Calculated properties

We ran PBE on the L12 HfRh$_3$(1 1 1) surface (film 6.8 angstroms in thickness) and found that its density of states within about 0.2 eV of the Fermi level is 1.172 states/eV per atom.
When the trigonal GeSiC(11-20) surface in P3m1 (film 9.9 angstroms in thickness) is calculated with PBE, the density of states within about 0.2 eV of the Fermi level is 0.247 states/eV per atom.
We ran RPBE on the (010) surface of HfTiSi2 in Pmc21 (15.4 Å film) and found that its density of states within about 0.2 eV of the Fermi level is 0.623 states/eV per atom.
When the orthorhombic Ni$_2$InSb(1 0 0) surface in Pmn2$_1$ (film 3.8 angstroms in thickness) is calculated with PBE, the density of states within about 0.2 eV of the Fermi level is 0.880 states/eV per atom.
We ran PBE+D3(BJ) on a nanosheet of monoclinic TaSnSe$_4$ in C2/m (2 ML) and found that its density of states within about 0.2 eV of the Fermi level is 0.285 states/eV per atom.
We ran PBE on a film with its surfaces parallel to the (001) planes of MoFe$_2$B$_4$ (ca. 12 Å thick, outermost iron exchanged for osmium) and found that its density of states within about 0.2 eV of the Fermi level is 0.473 states/eV per atom, its spin polarisation near the Fermi level is -34.83 % and its largest spin moment on one atom is 0.612 μB.
We ran r²SCAN+SOC on a film with its surfaces parallel to the (10-10) planes of TiReSi (thickness: approx. 8 Å, indexing: ordered cell) and found that its density of states within about 0.2 eV of the Fermi level is 0.702 states/eV per atom.
When the orthorhombic Hf$_4$CN(1 0 0) surface in Cmmm (film 3.8 angstroms in thickness) is calculated with PBE, the density of states within about 0.2 eV of the Fermi level is 0.966 states/eV per atom.
When a (001) film of IrGe (about 9 Å thick) is calculated with PBEsol, the density of states within about 0.2 eV of the Fermi level is 0.435 states/eV per atom.
We ran PBEsol+U on the (0001) surface of corundum V2O3 in R-3c (9.5 Å film) and found that its density of states within about 0.2 eV of the Fermi level is 0.380 states/eV per atom, its spin polarisation near the Fermi level is 100 % and its largest spin moment on one atom is 1.999 μB.
We ran PW91 on the orthorhombic Ge$_3$Si$_2$C(1 0 0) surface in Imm2 (film 7.3 angstroms in thickness) (remark: doubtful: the average over energy may be far from the value at the Fermi level itself, and can even change the other way) and found that its density of states within about 0.2 eV of the Fermi level is 0.157 states/eV per atom.
We ran r²SCAN on the orthorhombic nickel germanide(1 0 0) surface (film 10.8 angstroms in thickness) and found that its density of states within about 0.2 eV of the Fermi level is 0.416 states/eV per atom.